First-principles data

Formula	Symmetry	System	Functional	Remark	Result
zinc-blende InAs	F-43m	La on In's site, neutral, 1e20 defects/cm³	r²SCAN + T-matrix and Boltzmann transport	this method missed its lab check; the host's gap nearly or wholly closes in this functional	LTC at 300 K with the defect modelled solely by its mass difference ΔM 23.1 W/mK; phonon thermal conductivity at 300 K with defect-induced force-constant changes but no mass difference 10.2 W/mK
4H-SiC	P63mc	Gd on C's site, 4H polytype, quasi-cubic (k) C site, charge +2, 1 unpaired electron, Gd relaxed off the site, no free-carrier scattering, averaged over directions	PBEsol (partly with r²SCAN force constants) + T-matrix and Boltzmann transport	the same calculation in r2SCAN missed its lab check on dopants that give free carriers; the defect's scattering is probably a little low; leaves out scattering by the defect's spin or reorientation; may not be converged in the phonon mesh; from a small supercell, whose images affect the defect strongly; rough, as its distortion may be an artifact of one k-point	phonon thermal conductivity at 300 K and a defect density of 1 × 10¹⁷ cm⁻³ 418 W/mK; lattice thermal conductivity (LTC) with 1 × 10^18 defects/cm^3 at T = 300 K 375 W/mK; κph (T = 300 K, n_def = 1 × 10¹⁹ cm⁻³) 230 W/mK; lattice heat conductivity for 1 × 10²⁰ defects per cubic centimetre at 300 K 77.0 W/mK
alpha-alumina	-	Mn at an interstitial site (Mn_{i}), q = +3, S = 2/2, n_def = 1×10²⁰ cm⁻³, without phonon–carrier scattering, orientational average	HSE06 (partly with r²SCAN force constants) + T-matrix and Boltzmann transport	the same calculation in r2SCAN missed its lab check on dopants that give free carriers; the defect's scattering is probably a little low; leaves out scattering by the defect's spin or reorientation	κL (300 K, massless defect, IFC perturbation only) 28.2 W/mK
zinc-blende indium phosphide	F-43m, cubic	K-for-In substitution (KIn), charge state -2, off-center K, free-carrier scattering neglected, defect concentration 1×10²⁰ cm⁻³	r²SCAN + T-matrix and Boltzmann transport	this method missed its lab check on dopants that give free carriers	LTC at 300 K with the defect modelled solely by its mass difference ΔM 37.6 W/mK
sphalerite zinc telluride	-	As-for-Te substitution (AsTe), charge state -1, free-carrier scattering neglected, defect concentration 1 × 10²⁰ cm⁻³	PBEsol (partly with r²SCAN force constants) + T-matrix and Boltzmann transport	the same calculation in r2SCAN missed its lab check on dopants that give free carriers; the defect's scattering is probably a little low	phonon thermal conductivity at 300 K with defect-induced force-constant changes but no mass difference 20.5 W/mK
zinc-blende boron phosphide	F-43m, cubic	F-for-P substitution (FP), charge state -1, 1 unpaired electron, off-center F, free-carrier scattering neglected, defect concentration 1×10²⁰ cm⁻³	HSE06 (partly with r²SCAN force constants) + T-matrix and Boltzmann transport	the same calculation in r2SCAN missed its lab check on dopants that give free carriers; leaves out scattering by the defect's spin or reorientation; from a small supercell, whose images affect the defect strongly	LTC at 300 K with the defect modelled solely by its mass difference ΔM 454 W/mK; phonon thermal conductivity at 300 K with defect-induced force-constant changes but no mass difference 152 W/mK
silicon-I	-	substitutional Rh atom (RhSi), neutral charge state with 1 unpaired electron	r²SCAN + T-matrix and Boltzmann transport	this method missed its lab check; leaves out scattering by the defect's spin or reorientation; rough, as its electronic state depends on the k-points	phonon thermal conductivity at 300 K and a defect density of 1 × 10¹⁷ cm⁻³ 162 W/mK; lattice thermal conductivity (LTC) with 1 × 10^18 defects/cm^3 at T = 300 K 148 W/mK; κph (T = 300 K, n_def = 1 × 10¹⁹ cm⁻³) 108 W/mK; lattice heat conductivity for 1 × 10²⁰ defects per cubic centimetre at 300 K 48.5 W/mK
C	Fd-3m	interstitial F, charge -1, no free-carrier scattering, 1e20 defects/cm³	HSE06 (partly with r²SCAN force constants) + T-matrix and Boltzmann transport	the same calculation in r2SCAN missed its lab check on dopants that give free carriers; may not be converged in the phonon mesh; from a small supercell, whose images affect the defect strongly; rough, as an atom is too loosely held to be harmonic	lattice thermal conductivity at 300 K with a boundary scattering length of 20 nm 66.8 W/mK; lattice thermal conductivity at 300 K with a boundary scattering length of 100 nm 205 W/mK; lattice thermal conductivity at 300 K with a boundary scattering length of 1000 nm 550 W/mK
indium gallium zinc oxide (ZnInGaO4)	R3m, rhombohedral	assuming an ordered atomic arrangement	PBEsol (partly with r²SCAN force constants) + Boltzmann transport (3- and 4-phonon and isotope scattering)	not checked against measurements; the real, disordered material conducts heat much less well	κL ∥ c at 300 K 16.7 W/mK
2H-aluminum nitride	-	Fe at an interstitial site (Fe_{i}), defect charge +3, spin moment 1 μB, 1×10²⁰ defects per cm³, phonon-electron scattering not included	HSE06 (partly with r²SCAN force constants) + T-matrix and Boltzmann transport	the same calculation in r2SCAN missed its lab check on dopants that give free carriers; the defect's scattering is probably a little low; leaves out scattering by the defect's spin or reorientation	300 K lattice thermal conductivity k⊥c 156 W/mK; κL ∥ c at 300 K 143 W/mK
monoclinic gallium oxide	-	Si at an interstitial site (Si_{i}), q = +4, without scattering by free carriers, defect density 1e20 cm^-3, b < c < a setting	PBEsol (partly with r²SCAN force constants) + T-matrix and Boltzmann transport	the same calculation in r2SCAN missed its lab check on dopants that give free carriers; the defect's scattering is probably a little low; rough, as a distortion around the defect is nearly unstable	lattice thermal conductivity along the a axis at 300 K 6.75 W/mK; phonon thermal conductivity in the b direction at 300 K 10.1 W/mK; lattice thermal conductivity perpendicular to the ab plane at 300 K 8.89 W/mK
zinc-blende boron nitride	-	Fe-for-B substitution (FeB), q = -1, S = 4/2, without phonon–carrier scattering, n_def = 1×10²⁰ cm⁻³	r²SCAN + T-matrix and Boltzmann transport	this method missed its lab check on dopants that give free carriers; the defect's scattering is probably a little low; leaves out scattering by the defect's spin or reorientation	phonon thermal conductivity at 300 K with defect-induced force-constant changes but no mass difference 404 W/mK
zinc-blende ZnSe	F-43m	Sb on Zn's site, charge +1, no free-carrier scattering, 1e20 defects/cm³	HSE06 (partly with r²SCAN force constants) + T-matrix and Boltzmann transport	the same calculation in r2SCAN missed its lab check on dopants that give free carriers; the defect's scattering is probably a little low; from a small supercell, whose images affect the defect strongly	phonon thermal conductivity at 300 K with defect-induced force-constant changes but no mass difference 9.15 W/mK
w-indium nitride	-	Fe at an interstitial site (Fe_{i}), charge state +2, 4 unpaired electrons, free-carrier scattering neglected, directionally averaged	HSE06 (partly with r²SCAN force constants) + T-matrix and Boltzmann transport	the same calculation in r2SCAN missed its lab check on dopants that give free carriers; the defect's scattering is probably a little low; leaves out scattering by the defect's spin or reorientation	phonon thermal conductivity at 300 K and a defect density of 1 × 10¹⁷ cm⁻³ 132 W/mK; lattice thermal conductivity (LTC) with 1 × 10^18 defects/cm^3 at T = 300 K 128 W/mK; κph (T = 300 K, n_def = 1 × 10¹⁹ cm⁻³) 104 W/mK; lattice heat conductivity for 1 × 10²⁰ defects per cubic centimetre at 300 K 55.6 W/mK; κph (T = 300 K, n_def = 1 × 10²¹ cm⁻³) 22.7 W/mK
zinc-blende gallium arsenide	-	Ni-for-Ga substitution (NiGa), neutral defect with 3 unpaired electrons	HSE06 (partly with r²SCAN force constants) + T-matrix and Boltzmann transport	the same calculation in r2SCAN missed its lab check; leaves out scattering by the defect's spin or reorientation; from a small supercell, whose images affect the defect strongly	phonon thermal conductivity at 300 K and a defect density of 1 × 10¹⁷ cm⁻³ 46.1 W/mK; lattice thermal conductivity (LTC) with 1 × 10^18 defects/cm^3 at T = 300 K 45.5 W/mK; κph (T = 300 K, n_def = 1 × 10¹⁹ cm⁻³) 41.8 W/mK; lattice heat conductivity for 1 × 10²⁰ defects per cubic centimetre at 300 K 29.2 W/mK; κph (T = 300 K, n_def = 1 × 10²¹ cm⁻³) 12.3 W/mK
B4 zinc oxide	-	Mg at an interstitial site (Mg_{i}), defects of charge +2 at 1×10²⁰ cm⁻³, no scattering by free electrons or holes, mean over crystal directions	HSE06 (partly with r²SCAN force constants) + T-matrix and Boltzmann transport	the same calculation in r2SCAN missed its lab check on dopants that give free carriers; the defect's scattering is probably a little low; rough, as an atom is too loosely held to be harmonic	lattice thermal conductivity at 300 K with a boundary scattering length of 20 nm 8.02 W/mK; lattice thermal conductivity at 300 K with a boundary scattering length of 100 nm 13.9 W/mK; lattice thermal conductivity at 300 K with a boundary scattering length of 1000 nm 22.0 W/mK
rutile germanium dioxide	P42/mnm, tetragonal	C-for-O substitution (CO), charge state -1, 1 unpaired electron, free-carrier scattering neglected, defect concentration 1×10²⁰ cm⁻³, directionally averaged	r²SCAN + T-matrix and Boltzmann transport	this method missed its lab check on dopants that give free carriers; the defect's scattering is probably a little low; leaves out scattering by the defect's spin or reorientation	lattice thermal conductivity at 300 K with a boundary scattering length of 20 nm 14.2 W/mK; lattice thermal conductivity at 300 K with a boundary scattering length of 100 nm 25.7 W/mK; lattice thermal conductivity at 300 K with a boundary scattering length of 1000 nm 39.6 W/mK
AlSb	F-43m	interstitial Si, charge +2, no free-carrier scattering, 1e20 defects/cm³	r²SCAN + T-matrix and Boltzmann transport	this method missed its lab check on dopants that give free carriers; the defect's scattering is probably a little low	κL (300 K, massless defect, IFC perturbation only) 28.2 W/mK
zinc-blende GaP	F-43m	interstitial B, charge +1, no free-carrier scattering, 1e20 defects/cm³	HSE06 (partly with r²SCAN force constants) + T-matrix and Boltzmann transport	the same calculation in r2SCAN missed its lab check on dopants that give free carriers; the defect's scattering is probably a little low; from a small supercell, whose images affect the defect strongly	lattice thermal conductivity at 300 K with a boundary scattering length of 20 nm 6.11 W/mK; lattice thermal conductivity at 300 K with a boundary scattering length of 100 nm 11.6 W/mK; lattice thermal conductivity at 300 K with a boundary scattering length of 1000 nm 17.6 W/mK